Computed values

Calculations on a tetragonal SiTaZr(100) slab in No. 129 (9.5 Å thick film) with r2SCAN yield a mean density of states in a window of roughly ±0.2 eV centred on E$_{F}$ of 0.805 states/eV per atom.
With r²SCAN+SOC, we obtain for a cubic CuInMgPt(110) slab in No. 216 (4.5 Å thick film) a mean density of states in a window of roughly ±0.2 eV centred on E$_{F}$ of 0.490 states/eV per atom.